DFT results

1. Ni3Al2O8 in C2/m: DFT-r2SCAN largest atomic moment 1.02 μB, magnetisation 0.20 T, size of the spin polarisation at Fermi level 100 %, lead of parallel spins over the best other order 20 meV per magnetic atom
2. iridium tantalum oxide IrTaO5 in P21/c: r2SCAN+rVV10 largest atomic moment 0.71 μB, lead of parallel spins over the best other order -91 meV per magnetic atom